* Zn<sub>3</sub>Ga<sub>6</sub>Ge<sub>2</sub>SiAs<sub>3</sub>P<sub>9</sub> in Cm: r2SCAN volume 20.5 Å³/atom
* (001)-oriented Co9Ru9InGaAl16 surface in Pmmm: RPBE energy of hydrogen adsorption with the revised Perdew–Burke–Ernzerhof (RPBE) functional -0.47 eV
* PrTh<sub>5</sub>H<sub>3</sub>Se<sub>10</sub> in P2<sub>1</sub>/m: r2SCAN (remark: 4f moments left out) net magnetic moment μ 0.00 Bohr magnetons per atom
* NbIr3Au2 in P-3m1: r2SCAN net magnetic moment μ 0.00 Bohr magnetons per atom
* Ni5Ta4O15 in P-3: HSE06 (remark: the magnetic order is undecided) maximum atomic magnetic moment μ<sub>max</sub> 1.72 Bohr magnetons, saturation magnetic polarisation J<sub>s</sub> 0.00 T, min(E<sub>non</sub>-FM) − E<sub>FM</sub> -4 meV per magnetic atom
* ramsdellite TiO<sub>2</sub>, (100) surface, on: cation: r²SCAN+U cation-site H<sub>2</sub>O adsorption energy -0.92 eV, cation-site NH<sub>3</sub> adsorption energy -1.12 eV, H<sub>2</sub>O adsorption energy minus NH<sub>3</sub> adsorption energy on a metal/metalloid cation 0.20 eV
* Sc<sub>5</sub>Pt<sub>26</sub>Te<sub>10</sub> in I-4: r2SCAN G 29 GPa, tensile modulus 71 GPa
* Sb<sub>9</sub>Te in R-3m: r²SCAN+D4 net magnetic moment μ 0.00 Bohr magnetons per atom
* Pt<sub>2</sub>SbTe<sub>3</sub> in P-3m1: r2SCAN volume 25.1 Å³/atom
* wurtzite ZnPo: HSE06 calculated smallest valence-to-conduction band separation at the same k-point 0.54 eV, bandgap calculated with spin–orbit coupling (SOC) 0.00 eV
* Cu21Mn3Si3O12(PO4)5 in P1: r2SCAN density 5.10 g/cm3, energy above the convex hull of competing phases 135 meV per atom, cohesive energy of the solid 4.76 eV per atom
* LiP3 in Cmcm: r²SCAN+rVV10 net magnetic moment μ 0.00 Bohr magnetons per atom
* SrLaYScO<sub>5</sub>Cl in Pcca: HSE06 calculated energy band gap 5.64 eV
* Dy2O3 in P-3m1: r2SCAN (remark: 4f moments left out) net magnetic moment μ 0.00 Bohr magnetons per atom
* Th<sub>2</sub>MoN<sub>3</sub> in Immm, (001) surface: r2SCAN work function φ 2.05 eV
* SrB<sub>2</sub>C<sub>2</sub> in I4/mcm: r2SCAN density 3.73 g/cm3, energy above the convex hull of competing phases -33 meV per atom, cohesive energy of the solid 6.26 eV per atom
* BaNbReO<sub>7</sub> in P2<sub>1</sub>: r2SCAN G 19 GPa, tensile modulus 51 GPa
* AlGeTe in P-3m1: HSE06 calculated smallest valence-to-conduction band separation at the same k-point 1.43 eV, bandgap calculated with spin–orbit coupling (SOC) 1.13 eV
* GeS<sub>2</sub> in Fdd2: HSE06 ΔH<sub>f</sub> -0.40 eV per atom [expt.: GeS2 (phase not stated): formation enthalpy = -125.4 kJ/mol (298 K)]
* V<sub>5</sub>Mn<sub>4</sub>Fe<sub>2</sub> in P4/mmm, (001) surface: r2SCAN surface energy per unit area 2.84 J m-2
* Cu2ZnTiO4 in C2/m: r2SCAN ΔH<sub>f</sub> -1.81 eV per atom
* Ti<sub>2</sub>ZnO in Cmcm: r2SCAN density 5.88 g/cm3, energy above the convex hull of competing phases 97 meV per atom, cohesive energy of the solid 4.89 eV per atom, density of states at the Fermi energy 0.50 per eV per atom
* Zr<sub>8</sub>Si<sub>7</sub>Te<sub>9</sub> in P-4m2: r²SCAN+rVV10 density 6.23 g/cm3, energy above the convex hull of competing phases 32 meV per atom, cohesive energy of the solid 5.24 eV per atom, density of states at the Fermi energy 0.24 per eV per atom
* V<sub>2</sub>Mn<sub>7</sub>Rh<sub>2</sub>Ir<sub>8</sub> in Immm: r2SCAN ΔH<sub>f</sub> -0.47 eV per atom